First-principles data

MgZn$_{5}$S$_{2}$Se$_{4}$ (space group No. 8) by TASK -> effective mass of electrons 0.21 m_e
Y2Ag2SeS3 (space group Cm) by DFT-r2SCAN (remark: doubtful) -> effective mass of electrons 0.87 m_e